First-principles data

formula, symmetry, system, theory, remark, result
gallium(III) nitride (GaN), -, "Zn_Ga, charge 0, spin 1/2, about Cs symmetry, nucleus: N with 3 Ga at 1.94 to 1.95 Å and 1 Zn at 2.15 Å, with the most spin", r²SCAN on HSE06 geometries, in a test radical the isotropic part was over 25% off the all-electron value, isotropic ¹⁴N hyperfine coupling a 18.3 MHz; axial ¹⁴N hyperfine coupling b (A∥ = a + 2b) 13.1 MHz
beta-Si3N4, P63/m, "Zn on Si's site, charge 0, spin 1, about Cs symmetry, nucleus: N with 2 Si at 1.66 to 1.67 Å and 1 Zn at 1.89 Å, 3.17 Å from the atom with the most spin, mean of 2 alike", DD-PBE0 on HSE06 geometries, -, isotropic ¹⁴N hyperfine coupling a 1.60 MHz; axial ¹⁴N hyperfine coupling b (A∥ = a + 2b) 1.00 MHz; quadrupole coupling eQVzz/h of ¹⁴N -1.53 MHz; net spin on the atom (in its Voronoi cell) 0.044 electrons
wurtzite AlN, P63mc, "N on Al's site, charge +1, spin 1/2, about Cs symmetry, nucleus: N with 3 N at 1.44 to 1.45 Å, part of the defect and with the most spin", PBEsol on HSE06 geometries, -, isotropic ¹⁴N hyperfine coupling a 78.0 MHz; axial ¹⁴N hyperfine coupling b (A∥ = a + 2b) 28.2 MHz; quadrupole coupling eQVzz/h of ¹⁴N -5.16 MHz; net spin on the atom (in its Voronoi cell) 0.450 electrons